Computed values

V_In near the In0.5Ga0.5As/InP(001) interface, with the In0.5Ga0.5As pseudomorphic, 6.7 Å into the InP from interface 1, site bonded to 4 P | TASK (remark: one site in one model; a metastable level in HSE06; the same calculation in HSE06 missed its lab check) | -2/-3 CTL relative to the In0.5Ga0.5As VBM: 0.40 eV
interstitial H near the interface of Al2O3 on cation-terminated In0.5Ga0.5As(001), 0.1 Å into the amorphous Al2O3 from interface 1, the upper cation-terminated (001) face of In0.5Ga0.5As against Al2O3, bonded to 1 O at charge +1, bonded to 1 O at charge -1 | HISS (remark: one site in one model; one charge is only metastable; the H stays a proton, with its electrons on the stack's own atoms; the same calculation in HSE06 missed its lab check) | 0/-1 CTL relative to the In0.5Ga0.5As VBM: 1.04 eV